Simulation summary

1. tetragonal MgPdPt14 (P4/mmm): r²SCAN plasma frequency ω_p 5.44 eV, √⟨v_F²⟩ 3.41 ×10⁵ m/s, figure of merit ρ_0λ 6.39 ×10⁻¹⁶ Ω m², min. plasma freq. 5.20 eV, largest intraband plasma frequency 5.56 eV, figure of merit ρλ along the optimal transport axis 6.27 ×10⁻¹⁶ Ω m²
2. triclinic IrSe2Te (P1): r²SCAN plasma frequency ω_p 0.38 eV, √⟨v_F²⟩ 2.19 ×10⁵ m/s, figure of merit ρ_0λ 810 ×10⁻¹⁶ Ω m², min. plasma freq. 0.18 eV, largest intraband plasma frequency 0.50 eV, figure of merit ρλ along the optimal transport axis 514 ×10⁻¹⁶ Ω m²
3. hexagonal C2Hf4MgSn (P-6m2): r²SCAN plasma frequency ω_p 3.82 eV, √⟨v_F²⟩ 5.88 ×10⁵ m/s, figure of merit ρ_0λ 20.8 ×10⁻¹⁶ Ω m², min. plasma freq. 1.65 eV, largest intraband plasma frequency 4.53 eV, figure of merit ρλ along the optimal transport axis 15.2 ×10⁻¹⁶ Ω m²
4. orthorhombic HfIn2Sc (Cmmm): r²SCAN plasma frequency ω_p 4.10 eV, √⟨v_F²⟩ 5.30 ×10⁵ m/s, figure of merit ρ_0λ 16.3 ×10⁻¹⁶ Ω m², min. plasma freq. 3.41 eV, largest intraband plasma frequency 4.72 eV, figure of merit ρλ along the optimal transport axis 12.4 ×10⁻¹⁶ Ω m²